According to PBEsol (partly with r2SCAN force constants) + T-matrix and Boltzmann transport, a Ta-for-C substitution (TaC) in 4H-SiC (4H polytype, quasi-cubic (k) C site, charge +3, Ta relaxed off the site, like an interstitial beside a vacancy, no free-carrier scattering, averaged over directions) (remark: the same calculation in r2SCAN missed its lab check on dopants that give free carriers; the defect's scattering is probably a little low; rough, as it's largely extrapolated to long waves; from a small supercell, whose images affect the defect strongly) has a κL at 300 K with 1 × 10²¹ defects/cm³ of 26.6 W/mK.